DFT results

r2SCAN+rVV10 predicts that a capacitor at V = 0 (film: wurtzite Al0.67Sc0.33N (0001), both electrodes: TiN (111) with Ti termination) (8 cation planes thick, ordered alloy with zigzag chains of the rarer cation, rock-salt TiN strained to fit the film, abrupt single-domain model, with 1/3 H added for each outermost cation at its top interface, at the top electrode) (remark: this method missed its lab check; the electrode is strained by up to 5.6%; includes any change in the interface's bonding) has a Δφ_Bn on switching P from pointing toward the electrode to pointing away from it of -0.70 eV and an effective screening length of the metal–ferroelectric interface of -0.027 Å.

r2SCAN+rVV10 predicts that HfO2:S in the polar Pca21 orthorhombic phase, 6.25% anion-site substitution (zero stress, Hf32O60S4 supercell, homogeneous switching with the polar and spacer layers exchanging roles) has a mean anion–cation relative displacement of 0.585 Å and a path-averaged dynamical charge of the anion of -1.94 e.

LDA gives polar orthorhombic (space group No. 29) Hf0.5Zr0.5O2 co-substituted with Gd (12.5% of cation sites) and Si (6.25% of cation sites) plus compensating O-site vacancies (3.12% of O sites) (stress-free, one Hf13Zr13Gd4Si2O62 SQS, monodomain, 1 = long axis, 3 = polarization direction with fluorite as the nonpolar reference) (remark: not checked against measurements; a more distorted form of the stress-free polar phase is lower) an elastic modulus C44 of 62 GPa, an elastic modulus C55 of 65 GPa and an elastic modulus C66 of 95 GPa.

r2SCAN+rVV10 gives an α-In2Se3-type monolayer of AlGaTe3 (Te-Al-Te-Ga-Te from the bottom) (the polar form is the one with its fourfold metal below, in the reversed form with its fourfold metal above, on the polar form's lattice) (remark: not checked against measurements; the gap closes away from the polar form, so it's sensitive to the k-mesh; the polar form is unstable) a relative energy with respect to the polar structure of -359.60 meV per 5-atom cell.

r2SCAN+rVV10 predicts that the band of the O-H stretch of hydrogen-bonded OH bonded to Si (one mode per cell) at the reacting site before the step O-MoOCl3* + H → O-MoOCl2* + HCl (earlier: MoOCl4 binds at O-H and loses Cl as HCl) on (101) surface of α-cristobalite SiO2 with 4.9 Q³ silanols/nm² (1.6 nm² surface cell) (remark: such values missed their lab check in r2SCAN+rVV10) has a harm. freq. of 3671 cm^-1 and a harmonic wavenumber after deuteration (H → D) of 2674 cm^-1.

r2SCAN+rVV10 predicts that Sn_n (n = 4) on O-precovered W(110) (½ ML O in threefold hollows, 2×1 periodicity) (minimum-energy surface-parallel geometry) (remark: the flat form isn't level) has a d_min(Sn-Sn) in the cluster of 2.96 Å, a shortest bond length to surface O of 2.15 Å, a cluster charge by Bader (QTAIM) partitioning of 1.03 e, a total Hirshfeld spin moment of the cluster of 0.0 μ_B and a cluster–support adhesion energy, E_adh (gas-phase cluster fixed in the adsorbed geometry as reference, positive for binding) of 7.64 eV.

HSE06 on r2SCAN geometries gives an O atom (bonded to 1 In and 2 Ga; 3.83 Å from the defect) at interstitial H (charge -1; as H on metal; nearest metals Ga at 1.6 Å, Ga at 2.1 Å, In at 3.1 Å, Ga at 3.3 Å and Ga at 3.4 Å) in amorphous In-Ga-Zn oxide (In:Ga:Zn = 1:4:1) (remark: such values missed their lab check; a learned potential made the glass; usually not the lowest form at this charge; includes a lasting rearrangement of the glass) a C_Q (e²qQ/h) of ¹⁷O of 6.45 MHz.

r2SCAN with semicore states predicts that an O atom (bonded to 1 In and 2 Ga at 1.82 to 2.13 Å) in amorphous In-Ga-O with In:Ga = 1:5 (pristine, quenched model 6) (remark: such values missed their lab check; a learned potential made the glass) has a C_Q (e²qQ/h) of ¹⁷O of 5.52 MHz.